DFT results

HfPtS4 (P2/m), 2D sheet, 2 ML; r²SCAN+rVV10 (remark: doubtful: the cells may differ in a second way, such as a distortion that only some of them made, so their differences needn't come from the stated change); harmonic average of the effective mass of holes over crystal directions 0.619 m_0